First-principles data

formula & case & functional & result \\
\hline
entrance-channel complex of the gas-phase ReF6 + AlCl3 → ReClF5 + AlCl2F exchange reaction & doublet & ωB97X-D3(BJ) & rhenium–fluorine distance for the bond that the reaction cleaves 1.94 Å; Re-F Mayer bond order (bond broken by the reaction) 0.65; aluminum–chlorine distance for the bond that the reaction cleaves 2.10 Å; Al-Cl Mayer bond order (bond broken by the reaction) 1.17; Re–Cl distance (bond formed in the reaction) 4.05 Å; Mayer bond order of the new Re–Cl bond made by the reaction 0.03 \\
product complex (PC) for ReF6 + H2O2 → Re(OOH)F5 + HF (protolysis, gas phase) & doublet & ωB97X-D3(BJ) & rhenium–fluorine distance for the bond that the reaction cleaves 3.53 Å; Re-F Mayer bond order (bond broken by the reaction) 0.04; hydrogen–oxygen distance for the bond that the reaction cleaves 2.97 Å; H-O Mayer bond order (bond broken by the reaction) 0.00; Re–O distance (bond formed in the reaction) 1.92 Å; Mayer bond order of the new Re–O bond made by the reaction 1.52 \\